When an isolated slab with 8 metal-atom layers built from bulk ferroelectric Pca21 Hf0.5Zr0.5O2 in the (101) orientation ([001] polar axis, Hf and Zr on alternating atomic planes, H2O adsorbed on both surfaces at 2 per 37 Å² each) is calculated with PBEsol on r2SCAN+rVV10 geometries (remark: the same calculation in r2SCAN+rVV10 missed its lab check; includes the effect of the field from its faces' net charge; it may have no barrier to the lower form; only metastable), the energy of adsorption on the initially bare film, per H2O (negative when energetically favoured) is -1.617 eV.
When an isolated slab with 5 metal-atom layers built from bulk ferroelectric Pca21 HfO2 in the (111) orientation (polar c axis, coverage of 5 H2O per 45 Å² on each face) is calculated with r2SCAN on r2SCAN+rVV10 geometries (remark: the same calculation in r2SCAN+rVV10 missed its lab check; includes the effect of the field from its faces' net charge), the energy of adsorption on the initially bare film, per H2O (negative when energetically favoured) is -1.070 eV.
We ran PBEsol on r2SCAN+rVV10 geometries on an isolated slab with 6 metal-atom layers built from bulk ferroelectric Pca21 ZrO2 in the (001) orientation (polar axis c, with 1 × (3 O replaced by 2 N) on each face per 27 Å² cell, faces named by its polarization as cut) (remark: not checked against measurements; the film left that phase as it relaxed, and what it became depends on the search; rough, as the bare film leaves this phase) and found that its reaction energy per 3 O replaced by 2 N in the bare film, consuming NH3 and releasing H2O (negative if favorable) is 4.680 eV.
When a free-standing (101) film of 4 cation layers cut from anatase (I41/amd) TiO2 (2×1 cell, with 2 NH3 taken up on each face per 39 Å² cell) is calculated with r2SCAN+rVV10, the energy of adsorption on the initially bare film, per NH3 (negative when energetically favoured) is -1.064 eV.